{"formula": "Hf2AgB3", "sg": "Cmcm", "xc": "r²SCAN", "E_f [eV atom⁻¹]": -0.8}
{"formula": "tetragonal CaBa2Si2O5Br4", "sg": "No. 90", "xc": "HSE06", "calculated direct band gap [eV]": 5.40, "calculated Eg (with SOC) [eV]": 5.35}
{"formula": "rhombohedral gallium aluminum antimonide Ga6Al7Sb13", "sg": "No. 146", "xc": "r2SCAN+rVV10", "shear modulus μ [GPa]": 33, "elastic modulus [GPa]": 84}
{"formula": "monoclinic Al2Si2O7", "sg": "No. 15", "xc": "r²SCAN", "calculated direct band gap [eV]": 6.07}
{"formula": "rhombohedral uranium niobium carbide UNbC2", "sg": "No. 166", "xc": "r²SCAN", "ρ [g/cm3]": 11.30, "signed distance to the hull of all other phases (positive above) [meV per atom]": -72, "cohesive energy per atom [eV atom⁻¹]": 7.33, "total DOS at the Fermi energy [per eV per atom]": 0.73}
{"formula": "(10-11)-oriented trigonal lithium niobium fluoride Li2NbF6 surface", "sg": "No. 162", "xc": "r²SCAN", "surface energy [J m-2]": 0.4}
{"formula": "(12-3)-oriented monoclinic Be2B2PN5 surface", "sg": "No. 5", "xc": "r²SCAN", "remark": "may be polar", "surface energy [J m-2]": 2.7}
{"formula": "rhombohedral cesium lanthanum sulfide CsLaS2", "sg": "No. 166", "xc": "r²SCAN", "ρ [g/cm3]": 4.24, "cohesive energy per atom [eV atom⁻¹]": 4.81}
{"formula": "Nb4Os4SnSb3", "sg": "P-43m", "case": "(110) surface", "xc": "r²SCAN", "surface energy [J m-2]": 2.0}
{"formula": "tetragonal Zn2Y9Lu2SrS10", "sg": "No. 129", "xc": "r²SCAN", "E_f [eV atom⁻¹]": -1.9}
{"formula": "orthorhombic mercury zinc beryllium telluride HgZnBeTe3", "sg": "No. 20", "xc": "an optimally tuned hybrid (PBE-based, with a spin-orbit correction)", "calculated direct–fundamental bandgap difference (optimally tuned hybrid functional) [eV]": 0.00}
{"formula": "hexagonal TaTe2 (tantalum ditelluride)", "sg": "No. 190", "xc": "r2SCAN+rVV10", "sliding energy barrier [meV Å⁻²]": 0.43, "interlayer slip barrier (harder-to-shear interface if there are two) [meV Å⁻²]": 0.43}
{"formula": "orthorhombic Sc2O3 (scandium oxide)", "sg": "No. 33", "case": "(201) surface plane", "xc": "r²SCAN", "surface energy [J m-2]": 1.5}
{"formula": "(100)-oriented tetragonal ytterbium iridium germanide YbIr2Ge2 surface", "sg": "No. 129", "xc": "r²SCAN", "surface energy [J m-2]": 1.4}
{"formula": "tetragonal Re2W4LuSr2Na3O24", "sg": "No. 82", "xc": "HSE06", "V/N [Å3/atom]": 14}
{"formula": "monoclinic intermetallic Ta3Ir4Ga", "sg": "No. 10", "xc": "r²SCAN", "E_f [eV atom⁻¹]": -0.6}